Simulation summary

| Compound | Space group | System | Functional | Remark | Net moment [μB per atom] | measured |
|---|---|---|---|---|---|---|
| TiFeI6 | R3 | - | DFT (LDA) | - | 0.50 | - |
| CrNbTe4 | Cmmm | - | DFT-PBE | - | 0.44 | - |
| CrCs3F6 | Fm-3m | - | PBE+U | - | 0.30 | - |
| Ba2IrMgO6 | Fm-3m | under 5 GPa | DFT-PBE | not the ground state | 0.26 | - |
| tetragonal FeTe | P4/nmm | - | rev-vdW-DF2 | - | 0.97 | - |
| Bi2GdIO4 | P4/mmm | under 2 GPa | DFT-PBEsol | - | 0.88 | - |
| AuCo7In4 | P-6m2 | under 8 GPa | DFT-PBEsol | - | 0.72 | - |
| Mn3NSn | Pm-3m | - | revPBE | - | 0.52 | Mn3NSn (perovskite, Pm-3m): saturation moment per atom 0.396 μB (ferromagnetic, per Mn atom) |